crystal & system & method & remark & (+1/0) charge transition level above the VBM of Al0.25Ga0.75N [eV] \\
\hline
an N dangling bond (backed by two Ga and one Al) with Se in place of the N near the interface of SiO2 on the polar faces of Al0.25Ga0.75N & 1.1 Å into the Al0.25Ga0.75N from interface 2, the N face, (000-1), of Al0.25Ga0.75N against SiO2 & TASK & one site in one model; one charge is only metastable; the same calculation in HSE06 missed its lab check & -0.27 \\